First-principles data

| compound | symmetry | method | heat of formation [eV/atom] | expt. |
|---|---|---|---|---|
| NbC | P-6m2 | GGA-PBEsol | -0.2 | NbC (NaCl type, Fm-3m): formation enthalpy -139.8 kJ/mol, or -0.7245 eV/atom |
| SnCdTeSe | Cm | SevenNet-0 (machine-learned potential) | -0.4 | - |